Computed values

Q: What does DFT (PBEsol) give for InAl3As4 [Pmm2] (on the lattice of InAl3P4) (remark: without LO-TO splitting)?
A: The highest zone-center phonon frequency is 416 cm-1.

Q: What does r2SCAN meta-GGA give for Y3PdAg2 [P4/mmm] (remark: without LO-TO splitting)?
A: The highest zone-center phonon frequency is 161 cm-1.